| Crystal | System | Theory | Remark | Shortest Zr-N distance from the solute [angstrom] | Shortest Zr-Ru distance from the solute [angstrom] | net atomic charge of the Zr solute (Bader) [e] | Voronoi volume of the Zr solute [Å^3] |
|---|---|---|---|---|---|---|---|
| Zr at the Ru/TiN coincidence phase boundary, (0001) plane of Ru against the N-terminated (111) plane of TiN | lowest-energy site, one solute atom per 1.01 nm², 16:13 surface unit cell match, twist angle 13.9°, TiN strain 0.3% and 0.3% | r2SCAN meta-GGA | an idealized interface, with no sites tried inside the TiN | 2.18 | 2.71 | 1.85 | 13.1 |